When the aqueous-phase reaction of F⁻ with the tin silicate model cluster SiF3–OSn(OH)3 that breaks the Si–O bond (3 additional explicit water molecules, 1 M etchant, associative mechanism) is calculated with ωB97M-V/SMD//B3LYP-D4 (remark: this method missed its lab check; in ωB97M-V/SMD it lies below a neighboring minimum, so is no barrier from that side; includes the metal's uptake of water; the metal may hold too few waters; forms with a further bridge, which can be much lower, were left out), the G(TS4) − G(separated reactants) for H transfer at 25 °C is -76.6 kJ mol⁻¹. We ran r²SCAN-D4/SMD//B3LYP-D4 on aqueous H2O2 oxidation of Si–H in SiF3-H with F⁻ present (stepwise oxidation mechanism, with 3 additional explicit waters, etchant as a preformed complex at 1 M) (remark: this method missed its lab check) and found that its G(TS4) − G(separated reactants), Si-F forms, H transfer, 25 °C is 12.4 kJ mol⁻¹, its ΔG(INT4) vs. separated reactants (adduct, 25 °C) is -1.2 kJ mol⁻¹, its Gibbs energy of the fifth transition state relative to the separated reactants (H-O forms, Si-H breaks and O-O breaks, 25 °C) is -0.7 kJ/mol and its Gibbs energy ΔG of the post-reactive complex relative to the reactants at infinite separation (25 °C) is -483.0 kJ mol⁻¹. When the reaction of H2O2 with NbO(OH)2–ONbO(OH)2 (model compound for Nb2O5) in water that cleaves the Nb–O linkage but not the reagent's O–O bond (3 additional explicit water molecules, 1 M etchant, pathway in which the metal first binds the incoming group) is calculated with r²SCAN-D4/SMD//B3LYP-D4 (remark: this method missed its lab check; no saddle was found, so a constrained structure stands in for it; includes the metal's uptake of water; the metal may hold too few waters; forms with a further bridge, which can be much lower, were left out), the TS4 Gibbs energy ΔG referenced to the separate reactants at 25 °C (Nb–O bond rupture) is -27.7 kJ mol⁻¹. We ran ωB97M-V/C-PCM//B3LYP-D4 on rupture of the Si-N bond of Si(NH2)(OH)2-N(SiH3)2 (cluster model of silicon nitride) in aqueous solution by the anion HO2⁻ with its O-O bond kept (3 additional explicit water molecules, 1 M etchant, associative mechanism) (remark: this method missed its lab check; in ωB97M-V/SMD it lies below a neighboring minimum, so is no barrier from that side) and found that its G(TS4) − G(separated reactants) for H transfer at 25 °C is 42.3 kJ mol⁻¹. We ran ωB97M-V/C-PCM//B3LYP-D4 on Si–O bond cleavage in SiF3-OTi(OH)3 (titanium silicate cluster model) by HF in aqueous solution (3 additional explicit water molecules, 1 M etchant, associative mechanism) (remark: this method missed its lab check; in ωB97M-V/SMD it lies below a neighboring minimum, so is no barrier from that side; includes the metal's uptake of water; the metal may hold too few waters; forms with a further bridge, which can be much lower, were left out) and found that its G(TS4) − G(separated reactants) for H transfer at 25 °C is 0.2 kJ mol⁻¹. When the reaction of H2O2 with Zr(OH)F2–OZr(OH)3 (model compound for ZrO2) in water that cleaves the Zr–O linkage but not the reagent's O–O bond (3 additional explicit water molecules, 1 M etchant, pathway in which the metal first binds the incoming group) is calculated with PBE0-D3(BJ)/SMD//B3LYP-D4 (remark: this method missed its lab check; includes the metal's uptake of water; the metal may hold too few waters; forms with a further bridge, which can be much lower, were left out), the TS4 Gibbs energy ΔG referenced to the separate reactants at 25 °C (Zr–O bond rupture) is -37.6 kJ mol⁻¹ and the Gibbs energy ΔG of the post-reactive complex relative to the reactants at infinite separation (25 °C) is -70.6 kJ mol⁻¹. We ran r²SCAN-D4/SMD//B3LYP-D4 on NH4⁺-assisted cleavage by F⁻ of the Si–O bond in a Si(OH)F2-OSi(OH)3 cluster representing SiO2 in water (associative route in 1 M pre-associated etchant with 3 extra explicit solvent waters) (remark: this method missed its lab check; in ωB97M-V/SMD it lies below a neighboring minimum, so is no barrier from that side) and found that its TS4 Gibbs energy ΔG referenced to the separate reactants at 25 °C (Si–O bond rupture) is 25.5 kJ mol⁻¹. When HF2⁻ attack on an In(OH)2(H2O)-AsH2 cluster representing InAs with In–As bond rupture in aqueous medium (3 additional explicit water molecules, 1 M etchant, pathway in which the metal first binds the incoming group) is calculated with ωB97M-V/SMD//B3LYP-D4 (remark: this method missed its lab check; the vibrations don't confirm a saddle; includes the metal's uptake of water; the metal may hold too few waters), the TS4 Gibbs energy ΔG referenced to the separate reactants at 25 °C (In–As bond rupture) is 19.0 kJ mol⁻¹.